GGA-PBE gives the trigonal ordered Cd0.5Zn0.5S0.5Se0.5(11-20) surface (space group P3m1) (4.1 Å film) a surface energy of 0.17 J/m2.

GGA-PBE gives the rutile HfO2(100) surface (12.1 Å film) a surface energy of 1.23 J/m2.

r2SCAN+D4 gives the trigonal Si3C(11-20) surface (space group P3m1) (6.8 Å film) (remark: doubtful: it includes the strain energy of another functional's geometry) a surface energy of 0.92 J/m2.

r²SCAN predicts that the η-TiNi3(0001) surface (10.3 Å film) (remark: doubtful: it includes the strain energy of another functional's geometry) has a surface energy of 2.39 J/m2.

PBE+D4 gives the θ-Al2Cu(101) surface (9.4 Å film) (remark: doubtful: it includes the strain energy of another functional's geometry) a surface energy of 1.60 J/m2.

GGA-PBEsol gives a (001)-oriented surface of tetragonal YInN2 (yttrium indium nitride) (space group I41/amd) (4.6 Å film) a surface energy of 1.06 J/m2.

rigid-ion Morse (force field) predicts that the monoclinic ordered Zr0.5Ti0.5O2(100) surface (space group C2/m) (10.4 Å film) has a surface energy of 1.27 J/m2.

LDA gives the (001) surface of RuCoAl2 (space group P21) (9.3 Å film) a surface energy of 2.62 J/m2.